First-principles data

Compound  System  Method  Intrinsic atomic orbital (IAO) charge of the Mn atom [e]  q_IAO(mal) [e]  Average IAO charge per water ligand [e]  IAO partial charge of the most positively charged hydrogen atom [e]  Nα − Nβ on Mn
[Mn(C3H3O4)(H2O)4]+ in water  octahedral, sextet, ligand bound by 2 carboxyl O, protonated at carboxyl O; ligand, in any protonation state: malonate  ωB97M-V/SMD//B3LYP-D4 with no outer waters  1.46  -0.79  0.08  0.438  4.80